Simulation summary

formula & space group & system & method & remark & highest optical phonon frequency at Γ [cm^-1] \\
\hline
InGaPSb & Pmm2 & - & r²SCAN & without LO-TO splitting & 304 \\
ordered AlP$_{0.25}$As$_{0.5}$Sb$_{0.25}$ & No. 8 & - & GFN1-xTB (tight binding) & without LO-TO splitting & 424 \\
MgZnPI & No. 156 & - & PBEsol & without LO-TO splitting & 392 \\
Pb$_{3}$S$_{2}$Se & No. 139 & (001) biaxial strain, ε$_{∥}$ = +1%, ε$_{⊥}$ = 0 & PET-OMat-S (machine-learned potential) & without LO-TO splitting & 178 \\